First-principles data

* cubic Cl$_6$Cs$_2$KLu [Fm$\bar{3}$m]: r2SCAN0 calculated smallest direct gap 7.686 eV
* rhombohedral CuRh [R$\bar{3}$m]: BEEF-vdW volume 13.5 Å³ per atom